compound & symmetry & system & functional & remark & result \\
\hline
trigonal PbGe$_{3}$ & P3m1, No. 156 & - & PET-OMat-S (machine-learned potential) & - & Voigt–Reuss–Hill shear modulus 23.16 GPa; Young's modulus E in the Hill approximation 59.12 GPa; C11 74.33 GPa; C12 29.74 GPa; C13 24.89 GPa; C33 88.95 GPa \\
Ca2VOF6 & Cc & - & r²SCAN & - & total magnetic moment per atom 0.10 μ_B/atom \\
trigonal Sn$_{6}$CuAg$_{5}$ & P-3m1, No. 164 & ε$_{biax}$ = -1.5% in the (0001) plane & DFT-LDA & - & lattice parameter a 4.179 Å; lattice constant c 16.30 Å; ρ 8.858 g/cm^3; ⟨d$_{NN}$⟩ 2.714 Å; shortest Sn–neighbor distance in the first coordination shell 2.671 Å; maximum first-shell bond length around tin 2.815 Å \\
rhombohedral GeSi$_{6}$C$_{7}$ & R3m, No. 160 & - & vdW-DF-cx & - & DOS within ~0.4 eV of E$_{F}$ 0.202 states/eV per atom \\
SnSi5C6 & P3m1 & +2% uniaxial strain along [0001] & GGA-PBE & - & mean transverse strain ε$_{trans}$ -0.191 % \\
orthorhombic NbCrS$_{4}$ & Cmmm, No. 65 & alternating spin-up and spin-down (001) planes & revPBE & - & calculated VBM–CBM gap 0.00 eV \\
rhombohedral FeY$_{2}$NaO$_{6}$ & R-3, No. 148 & uniaxially strained by +1.5% along [0001] & r²SCAN & - & total magnetic moment per atom 0.30 μ_B/atom \\
CuGaAsCl & R3m & - & PBE+D3(BJ) & - & lattice parameter a 4.048 Å; lattice constant c 19.70 Å; ρ 4.341 g/cm^3; ⟨d$_{NN}$⟩ 2.427 Å \\
trigonal MoZrN$_{2}$ & P-3m1, No. 164 & - & GGA-PBE & - & DOS within ~0.2 eV of E$_{F}$ 0.315 states/eV per atom; average v$_{F}$ 3.593 10⁵ m/s \\
YFe2 & P63/mmc & spins ferromagnetic & GGA-PBE & doubtful: it includes the strain energy of another functional's geometry & heat of formation -0.03 eV per atom \\
monoclinic Zn$_{3}$Cd$_{2}$MgO$_{6}$ & Cm, No. 8 & - & r²SCAN & - & shortest O–neighbor distance in the first coordination shell 1.963 Å; maximum first-shell bond length around oxygen 2.214 Å \\
orthorhombic TiNbSiGe & Pmmm, No. 47 & - & GGA-PBE & - & ρ 6.276 g/cm^3; ⟨d$_{NN}$⟩ 2.607 Å; lattice parameter a 3.618 Å; length of lattice vector b 4.655 Å; lattice constant c 7.587 Å; avg. NN distance at the Nb site (12 neighbors) 2.858 Å \\
cubic Zn$_{3}$Ni & Pm-3m, No. 221 & - & GGA-PBEsol & - & cell volume per atom 12.4 Å³/atom \\
orthorhombic AgMgN & Pnma, No. 62 & - & r2SCAN+rVV10 & - & DOS within ~0.4 eV of E$_{F}$ 0.141 states/eV per atom \\
NaLi2CuTiSe4 & P-42m & -2% biaxial strain in the (001) plane & GGA-PBE & - & ε$_{zz}$ (z normal to the (001) plane) 1.287 % \\
orthorhombic NiPr$_{2}$B$_{10}$ & Pbam, No. 55 & - & GGA-PBE & - & lattice parameter a 5.648 Å; length of lattice vector b 11.26 Å; lattice constant c 4.208 Å \\